Simulation summary

At the MVS level, Ge₅TaTi₄ [P4/mmm, no. 123] shows a reflectance at 589 nm of 66.14 %, a refractive index at 589 nm of 2.559, an extinction coefficient at 589 nm of 4.191 and an extinction coefficient at 193 nm of 2.687.